DFT results

[HSE06] scheelite-type ZrSiO₄, neutral O vacancy (V_O): change of the net moment by a vacancy = 0.00 μB
[r²SCAN] AlTa₄C₃ MAX phase, neutral C vacancy (V_C): change of the net moment by a vacancy = 0.00 μB
[r²SCAN] pyrochlore Ir₂Cd₂O₇, neutral O vacancy (V_O): change of the net moment by a vacancy = -1.03 μB
[HSE06] AgLaO₂ (R-3m, rhombohedral), neutral O vacancy (V_O): change of the net moment by a vacancy = 0.00 μB